DFT results

atomic H adsorbed on Mo(110) precovered with 2.3 PhEt per nm², 1.75 nm² cell, PhEt: ethylbenzene by r²SCAN+rVV10//rev-vdW-DF2 (remark: the same calculation in rev-vdW-DF2 missed its lab check on clean surfaces; the clean surface's cell may differ in width) -> ΔΔE_ads vs. clean surface (positive = weaker binding) 0.03 eV